First-principles data

Compound & Case & Theory & Remark & ¹⁷O quadrupolar coupling constant C_Q [MHz] \\
\hline
a-InGaZnO$_4$ model prepared by cooling at 270 K/ps & O atom (bonded to 2 Ga and 1 Zn; 3.99 Å from the defect) at interstitial H (charge +1; as a hydroxyl; nearest metals Ga at 2.3 Å, Ga at 2.5 Å, In at 3.2 Å, Ga at 3.4 Å and In at 3.5 Å) & LAK on r2SCAN geometries & such values missed their lab check; a learned potential made the glass; includes a lasting rearrangement of the glass & 5.73 \\